DFT results

cubic Y2Rh6Si [Fm-3m, No. 225] / r2SCAN / density of states at the Fermi energy 0.80 per eV per atom
orthorhombic FrFeTe2 [Immm, No. 71] / r2SCAN+rVV10 / electron effective mass me* along the a direction 1.7 mₑ / electron effective mass along [001] 1.9 mₑ / conduction-band effective mass along b 3.3 mₑ